HCOOH* dissociation to COOH* + H* on Cl/Mo(110) with 8.9 Cl atoms/nm², surface cell area 1.12 nm² by optB88-vdW//rev-vdW-DF2 (remark: the same calculation in rev-vdW-DF2 missed its lab check on clean surfaces' barriers; the layer rearranges into a higher form than its reference, and a lower one may exist; it binds differently on the clean surface) -> energy of the transition state less that on the clean surface, both relative to the gas 2.27 eV
the reaction Ru(Me-amd)2(CO)2* → Ru(Me-amd)(CO)2* + Me-amd* on Ru(0001) precovered with 10.1 H per nm², 1.59 nm² cell, Me-amd: N,N'-dimethylacetamidinate by r²SCAN+rVV10//rev-vdW-DF2 (remark: the same calculation in rev-vdW-DF2 missed its lab check on clean surfaces' barriers; the search may have missed a lower arrangement of the layer; DFT didn't follow the whole path; the clean surface's value is doubtful) -> energy of the transition state less that on the clean surface, both relative to the gas 0.81 eV